Br6OsTl2 (space group Fm-3m, no. 225) by DFT-PBEsol => D_calc 6.964 g/cm3, nearest-neighbor distance averaged over all atoms 2.707 angstrom, cell parameter a 10.09 angstrom, ⟨d⟩ from the Tl site to its 12 NNs 3.569 angstrom
CGd3In (space group Pm-3m, no. 221) by DFT-PBE => D_calc 8.051 g/cm3, nearest-neighbor distance averaged over all atoms 2.696 angstrom, cell parameter a 4.979 angstrom, ⟨d⟩ from the In site to its 12 NNs 3.521 angstrom; vs lab value: a = 4.953 Å (cubic antiperovskite)
LaPt2Zn (space group P4/mmm, no. 123) by DFT-PBEsol => D_calc 13.24 g/cm3, nearest-neighbor distance averaged over all atoms 2.801 angstrom, cell parameter a 3.352 angstrom, c-axis lattice parameter 6.634 angstrom, ⟨d⟩ from the La site to its 12 NNs 3.165 angstrom
C5Si3Sn2 (space group R3m, no. 160) by rev-vdW-DF2 => D_calc 4.757 g/cm3, nearest-neighbor distance averaged over all atoms 1.873 angstrom, cell parameter a 3.093 angstrom, c-axis lattice parameter 48.24 angstrom, average distance from the Sn site to its first coordination shell 2.117 angstrom
marcasite FeTe2 (space group Pnnm, no. 58) by DFT-PBE => D_calc 8.046 g/cm3, nearest-neighbor distance averaged over all atoms 2.559 angstrom, cell parameter a 5.264 angstrom, unit cell dimension b 6.261 angstrom, c-axis lattice parameter 3.895 angstrom, ⟨d⟩ from the Te site to its 4 NNs 2.665 angstrom; vs lab value: density 8.094 g/cm³ (frohbergite, X-ray), a = 5.26 Å (ε, oP6, on the paper's own axes)
B2NP (space group R3m, no. 160) by DFT-PBEsol => D_calc 3.175 g/cm3, nearest-neighbor distance averaged over all atoms 1.684 angstrom, cell parameter a 2.893 angstrom, c-axis lattice parameter 14.42 angstrom
IrMoO4 (space group Cmmm) by DFT-PBE (remark: not the ground state) => D_calc 8.717 g/cm3, nearest-neighbor distance averaged over all atoms 1.990 angstrom, cell parameter a 6.478 angstrom, unit cell dimension b 6.545 angstrom, c-axis lattice parameter 3.165 angstrom, ⟨d⟩ from the Ir site to its 6 NNs 2.026 angstrom
TiReS2Se2 (space group Pm) by PBE+D3(BJ) => D_calc 6.680 g/cm3, nearest-neighbor distance averaged over all atoms 2.432 angstrom, cell parameter a 5.833 angstrom, unit cell dimension b 3.176 angstrom, c-axis lattice parameter 12.25 angstrom, conventional-cell β 91.16 °
CoFe2Ni (space group P4/mmm, no. 123) by DFT-PBE => D_calc 8.412 g/cm3, nearest-neighbor distance averaged over all atoms 2.496 angstrom, cell parameter a 3.642 angstrom, c-axis lattice parameter 3.413 angstrom, ⟨d⟩ from the Fe site to its 12 NNs 2.522 angstrom
GePd2Pt2Si3 (space group Pm, no. 6) by DFT-PBE => D_calc 10.10 g/cm3, nearest-neighbor distance averaged over all atoms 2.451 angstrom, cell parameter a 5.691 angstrom, unit cell dimension b 3.589 angstrom, c-axis lattice parameter 6.119 angstrom, conventional-cell β 90.07 °
AlBP2 (space group P-4m2, no. 115) by DFT-PBEsol => D_calc 2.639 g/cm3, nearest-neighbor distance averaged over all atoms 2.110 angstrom, cell parameter a 3.469 angstrom, c-axis lattice parameter 5.215 angstrom, ⟨d⟩ from the B site to its 4 NNs 2.043 angstrom
Hf2MoSi4Ta (space group Pmm2, no. 25) by DFT-PBEsol => D_calc 9.610 g/cm3, nearest-neighbor distance averaged over all atoms 2.626 angstrom, cell parameter a 3.298 angstrom, unit cell dimension b 7.989 angstrom, c-axis lattice parameter 4.894 angstrom, ⟨d⟩ from the Hf site to its 12 NNs 2.885 angstrom
gaspéite (CNiO3) by DFT-r2SCAN (remark: not the ground state) => D_calc 4.422 g/cm3, nearest-neighbor distance averaged over all atoms 1.444 angstrom, cell parameter a 4.598 angstrom, c-axis lattice parameter 14.61 angstrom, ⟨d⟩ from the Ni site to its 6 NNs 2.065 angstrom; vs lab value: density 4.4 g/cm³, a = 4.609, c = 14.737 Å (gaspeite)
Mg2SiGeO6 (space group R3) by DFT-PBE => D_calc 4.254 g/cm3, nearest-neighbor distance averaged over all atoms 1.867 angstrom, cell parameter a 4.904 angstrom, c-axis lattice parameter 13.79 angstrom, ⟨d⟩ from the Si site to its 6 NNs 1.824 angstrom
AuBi2Ga (space group P4/mmm, no. 123) by DFT-PBEsol => D_calc 11.99 g/cm3, nearest-neighbor distance averaged over all atoms 3.139 angstrom, cell parameter a 4.983 angstrom, c-axis lattice parameter 3.818 angstrom, ⟨d⟩ from the Au site to its 12 NNs 3.267 angstrom
ScBAlN3 (space group P3m1) by DFT-PBEsol => D_calc 3.414 g/cm3, nearest-neighbor distance averaged over all atoms 1.762 angstrom, cell parameter a 3.039 angstrom, c-axis lattice parameter 7.588 angstrom, ⟨d⟩ from the B site to its 4 NNs 1.751 angstrom
BiSb5Se6 (space group P3m1) by PBE+D3(BJ) => D_calc 6.566 g/cm3, nearest-neighbor distance averaged over all atoms 2.864 angstrom, cell parameter a 4.110 angstrom, c-axis lattice parameter 22.33 angstrom, average distance from the Se site to its first coordination shell 3.002 angstrom
B2 NiTi by DFT-PBE => D_calc 6.492 g/cm3, nearest-neighbor distance averaged over all atoms 2.606 angstrom, cell parameter a 3.010 angstrom, ⟨d⟩ from the Ni site to its 8 NNs 2.606 angstrom; vs lab value: density 6.5 g/cm³ (β), a = 3.02 Å (CsCl type)
FeS (space group P63mc, no. 186) by DFT-PBE (remark: doubtful) => D_calc 4.842 g/cm3, nearest-neighbor distance averaged over all atoms 2.131 angstrom, cell parameter a 3.378 angstrom, c-axis lattice parameter 6.102 angstrom, closest interatomic contact involving iron 2.131 angstrom; vs lab value: FeS (phase not stated): density 4.8 g/cm³ (298 K)
NiPdSi (space group F-43m, no. 216) by DFT-PBEsol => D_calc 7.569 g/cm3, nearest-neighbor distance averaged over all atoms 2.397 angstrom, cell parameter a 5.535 angstrom, ⟨d⟩ from the Pd site to its 4 NNs 2.397 angstrom
Ag3Au (space group P63/mmc, no. 194) by PBE+D3(BJ) => D_calc 12.73 g/cm3, nearest-neighbor distance averaged over all atoms 2.879 angstrom, cell parameter a 5.764 angstrom, c-axis lattice parameter 4.722 angstrom, ⟨d⟩ from the Ag site to its 12 NNs 2.885 angstrom
BGa2Pd3Ti3 (space group Amm2, no. 38) by DFT-PBEsol => D_calc 8.082 g/cm3, nearest-neighbor distance averaged over all atoms 2.435 angstrom, cell parameter a 3.074 angstrom, unit cell dimension b 11.88 angstrom, c-axis lattice parameter 6.897 angstrom, average distance from the Pd site to its first coordination shell 2.577 angstrom
C2N4Ta5W (space group Cm, no. 8) by DFT-PBE => D_calc 13.88 g/cm3, nearest-neighbor distance averaged over all atoms 2.083 angstrom, cell parameter a 10.49 angstrom, unit cell dimension b 5.834 angstrom, c-axis lattice parameter 5.250 angstrom, conventional-cell β 119.5 °
NbW2 (space group Fmmm, no. 69) by DFT-PBEsol => D_calc 15.73 g/cm3, nearest-neighbor distance averaged over all atoms 2.726 angstrom, cell parameter a 3.181 angstrom, unit cell dimension b 4.508 angstrom, c-axis lattice parameter 13.56 angstrom, ⟨d⟩ from the Nb site to its 8 NNs 2.775 angstrom
Cu2O (space group Pn-3m, no. 224), +0.75% (001) biaxial strain by DFT-PBEsol => D_calc 6.260 g/cm3, nearest-neighbor distance averaged over all atoms 1.834 angstrom, smallest first-neighbour distance of oxygen 1.834 angstrom, maximum distance from O to its first-shell neighbors 1.834 angstrom, strain along the (001) plane normal -1.345 %; vs lab value: unstrained Cu2O (Pn-3m): density 6 g/cm³ (293 to 298 K)
Ba2PTaO6 (space group Fm-3m) by DFT-PBE => D_calc 6.909 g/cm3, nearest-neighbor distance averaged over all atoms 2.200 angstrom, cell parameter a 8.243 angstrom, ⟨d⟩ from the P site to its 6 NNs 2.114 angstrom
Fe4Mn (space group I4/mmm, no. 139) by DFT-PBE (remark: doubtful) => D_calc 8.162 g/cm3, nearest-neighbor distance averaged over all atoms 2.446 angstrom, cell parameter a 2.446 angstrom, c-axis lattice parameter 18.93 angstrom, ⟨d⟩ from the Fe site to its 12 NNs 2.538 angstrom
CoCs2O4Si (space group Cmc21, no. 36), spins antiparallel between neighbouring (001) planes by DFT-PBEsol => D_calc 4.809 g/cm3, nearest-neighbor distance averaged over all atoms 2.020 angstrom
2H-SiC (space group P63mc), started as wurtzite by DFT-PBE => D_calc 3.174 g/cm3, nearest-neighbor distance averaged over all atoms 1.892 angstrom, cell parameter a 3.091 angstrom, c-axis lattice parameter 5.072 angstrom, closest interatomic contact involving silicon 1.892 angstrom; vs lab value: density 3.2 g/cm³ (2H wurtzite, single crystal, X-ray density, X-ray diffraction), a = 3.076, c = 5.048 Å (2H)
Ge3Ru4Sn (space group R3, no. 146) by DFT-PBEsol => D_calc 10.38 g/cm3, nearest-neighbor distance averaged over all atoms 2.493 angstrom, cell parameter a 6.875 angstrom, c-axis lattice parameter 8.684 angstrom, ⟨d⟩ from the Sn site to its 4 NNs 2.593 angstrom
zincblende SiSn by DFT-r2SCAN => D_calc 4.480 g/cm3, nearest-neighbor distance averaged over all atoms 2.605 angstrom, cell parameter a 6.015 angstrom, closest interatomic contact involving tin 2.605 angstrom
GeSiO4 (space group Ima2) by DFT-PBEsol => D_calc 2.218 g/cm3, nearest-neighbor distance averaged over all atoms 1.651 angstrom, cell parameter a 5.400 angstrom, unit cell dimension b 9.190 angstrom, c-axis lattice parameter 9.940 angstrom, ⟨d⟩ from the Ge site to its 4 NNs 1.728 angstrom